First-principles data

Task: estimate the r2SCAN shifted to the HSE06 gap result for NpPtBaO6 [P312].
Answer: refractive index at 589 nm (E ⊥ c) 2.36 and index of refraction for c-polarized light (589 nm) 2.10

Task: estimate the r2SCAN shifted to the HSE06 gap result for CaP3O9 [C2221].
Answer: n_a(589 nm) 1.81, refractive index n_b at 589 nm 0.18 and index of refraction for c-polarized light (589 nm) 1.58

Task: estimate the r2SCAN+rVV10 shifted to the HSE06 gap result for BeHI [Cmc21].
Answer: n_a(589 nm) 2.19, refractive index n_b at 589 nm 2.01 and index of refraction for c-polarized light (589 nm) 1.91

Q: What does r2SCAN+rVV10 shifted to the HSE06 gap give for CsThTe2Br [P21/m]?
A: The refractive index (589 nm, nearly ⊥ bc plane) is 2.32, the 589 nm refractive index for polarization 8° off the c-axis is 2.55 and the refractive index n_b at 589 nm is 2.83.

Task: estimate the r2SCAN+rVV10 shifted to the HSE06 gap result for C14H18BrClN2 [P-1].
Answer: 589 nm refractive index for polarization 28° off the c-axis 1.64, refractive index at 589 nm for light polarized at 41° to b 1.75 and 589 nm refractive index along an indicatrix axis inclined at 36° to a 1.84

Q: What does r2SCAN shifted to the HSE06 gap give for TeO3 [Pna21]?
A: The n_a(589 nm) is 2.12, the refractive index n_b at 589 nm is 2.08 and the index of refraction for c-polarized light (589 nm) is 2.06.

Task: estimate the r2SCAN+rVV10 shifted to the HSE06 gap result for UPb2Na2S6 [C2/m].
Answer: n(589 nm, E ⊥ ab) 2.54, n_a(589 nm) 3.10 and refractive index n_b at 589 nm 3.12

Q: What does r2SCAN shifted to the HSE06 gap give for TaTeO5 [P1]?
A: The 589 nm refractive index along an indicatrix axis inclined at 37° to a is 2.16, the 589 nm refractive index for polarization 21° off the c-axis is 2.27 and the refractive index at 589 nm for light polarized at 33° to b is 2.39.

Q: What does r2SCAN shifted to the HSE06 gap give for HfGaF5 [C2/c]?
A: The refractive index n_b at 589 nm is 1.62, the index of refraction for c-polarized light (589 nm) is 1.62 and the refractive index n at 589 nm for polarisation normal to (100) is 1.65.

Task: estimate the r2SCAN shifted to the HSE06 gap result for tetragonal W2GdNaO8 [I-4].
Answer: refractive index at 589 nm (E ⊥ c) 2.07 and index of refraction for c-polarized light (589 nm) 2.02

Q: What does r2SCAN+U shifted to the HSE06 gap give for MnLi4Si2O7 [Cc]?
A: The 589 nm refractive index for polarization 34° off the c-axis is 1.64, the refractive index n_b at 589 nm is 1.65 and the 589 nm refractive index along an indicatrix axis inclined at 39° to a is 1.65.

Task: estimate the r2SCAN shifted to the HSE06 gap result for HgAgBaF6 [P1].
Answer: refractive index at 589 nm for light polarized at 42° to b 1.54, 589 nm refractive index for polarization 16° off the c-axis 1.66 and 589 nm refractive index along an indicatrix axis inclined at 47° to a 1.70

Task: estimate the r2SCAN+rVV10 shifted to the HSE06 gap result for AgYCaTe3 [P21/m].
Answer: 589 nm refractive index for polarization 5° off the c-axis 3.24, refractive index n_b at 589 nm 3.37 and refractive index (589 nm, nearly ⊥ bc plane) 3.43

Task: estimate the r2SCAN+rVV10 shifted to the HSE06 gap result for ThNa2K2Se4 [C2/m].
Answer: 589 nm refractive index along an indicatrix axis inclined at 25° to a 2.09, refractive index n_b at 589 nm 2.22 and 589 nm refractive index for polarization 63° off the c-axis 2.25

Task: estimate the r2SCAN+rVV10 shifted to the HSE06 gap result for C12H16Cl2CuN4O8 [P-1].
Answer: refractive index at 589 nm for light polarized at 34° to b 1.55, refractive index at 589 nm for light polarized at 58° to b 1.78 and 589 nm refractive index along an indicatrix axis inclined at 33° to a 1.79

Task: estimate the r2SCAN+rVV10 shifted to the HSE06 gap result for Yb(OH)2Cl [Pnma].
Answer: n_a(589 nm) 1.81, refractive index n_b at 589 nm 1.82 and index of refraction for c-polarized light (589 nm) 1.78

Task: estimate the r2SCAN+rVV10 shifted to the HSE06 gap result for ZnRa2Sb2 [Ibam].
Answer: n_a(589 nm) 4.22, refractive index n_b at 589 nm 3.96 and index of refraction for c-polarized light (589 nm) 3.81

Q: What does r2SCAN+U shifted to the HSE06 gap give for Co4Y8Ba5O21 [I4/m]?
A: The refractive index at 589 nm (E ⊥ c) is 2.07 and the index of refraction for c-polarized light (589 nm) is 2.03.

Q: What does r2SCAN shifted to the HSE06 gap give for Fr2N2O5 [Ima2]?
A: The n_a(589 nm) is 1.63, the refractive index n_b at 589 nm is 1.70 and the index of refraction for c-polarized light (589 nm) is 1.58.

Q: What does r2SCAN+U shifted to the HSE06 gap give for UKCsCl6 [P-31c]?
A: The refractive index at 589 nm (E ⊥ c) is 1.59 and the index of refraction for c-polarized light (589 nm) is 1.58.

Q: What does r2SCAN shifted to the HSE06 gap give for Al2La2GeS8 [Cmc21]?
A: The n_a(589 nm) is 2.50, the refractive index n_b at 589 nm is 2.55 and the index of refraction for c-polarized light (589 nm) is 2.47.

Q: What does r2SCAN shifted to the HSE06 gap give for OsAg3Br2F6 [C2/m]?
A: The 589 nm refractive index for polarization 6° off the c-axis is 2.05, the refractive index n_b at 589 nm is 2.28 and the refractive index (589 nm, nearly ⊥ bc plane) is 2.53.

Task: estimate the r2SCAN+rVV10 shifted to the HSE06 gap result for C12H6Br4 [C2/c].
Answer: refractive index n_b at 589 nm 1.66, n_a(589 nm) 2.09 and n(589 nm, E ⊥ ab) 2.09

Task: estimate the r2SCAN+rVV10 shifted to the HSE06 gap result for C4H9Cl3Sn [P21/m].
Answer: refractive index n at 589 nm for polarisation normal to (100) 1.74, refractive index n_b at 589 nm 1.74 and index of refraction for c-polarized light (589 nm) 1.88

Task: estimate the r2SCAN shifted to the HSE06 gap result for LiCaGaP2 [C2/m].
Answer: 589 nm refractive index along an indicatrix axis inclined at 17° to a 3.18, refractive index n_b at 589 nm 3.21 and 589 nm refractive index for polarization 21° off the c-axis 3.34

Task: estimate the r2SCAN shifted to the HSE06 gap result for CdSiO3 [C2/c].
Answer: 589 nm refractive index along an indicatrix axis inclined at 24° to a 1.74, refractive index n_b at 589 nm 1.77 and 589 nm refractive index for polarization 38° off the c-axis 1.80
When CdSiO3 (orthorhombic) is measured, the refractive index is 1.739 (at 589 nm).

Task: estimate the r2SCAN+U shifted to the HSE06 gap result for V2CrLiO7 [C2].
Answer: 589 nm refractive index along an indicatrix axis inclined at 7° to a 2.17, refractive index n_b at 589 nm 2.28 and refractive index (589 nm, nearly ⊥ ab plane) 2.30

Q: What does r2SCAN+rVV10 shifted to the HSE06 gap give for Pd3Cs2Po4 [Fmmm]?
A: The n_a(589 nm) is 3.42, the refractive index n_b at 589 nm is 3.48 and the index of refraction for c-polarized light (589 nm) is 2.55.

Task: estimate the r2SCAN+rVV10 shifted to the HSE06 gap result for Hg2BrF [Cm].
Answer: refractive index n_b at 589 nm 2.13, 589 nm refractive index for polarization 13° off the c-axis 2.16 and 589 nm refractive index along an indicatrix axis inclined at 27° to a 2.79

Task: estimate the r2SCAN+rVV10 shifted to the HSE06 gap result for Se [Cc].
Answer: refractive index n_b at 589 nm 2.64, 589 nm refractive index along an indicatrix axis inclined at 12° to a 2.81 and 589 nm refractive index for polarization 15° off the c-axis 3.18
Experimentally, Se (P3121) has a refractive index of 2.79 (single crystal, at 1060 nm, in the basal plane, 293 K).

Q: What does r2SCAN+rVV10 shifted to the HSE06 gap give for Rb3Sc2CrTe6 [C2/m]?
A: The n(589 nm, E ⊥ ab) is 2.91, the refractive index n_b at 589 nm is 3.50 and the n_a(589 nm) is 3.51.

Q: What does r2SCAN shifted to the HSE06 gap give for SnGa5Y3O14 [P321]?
A: The refractive index at 589 nm (E ⊥ c) is 1.88 and the index of refraction for c-polarized light (589 nm) is 1.92.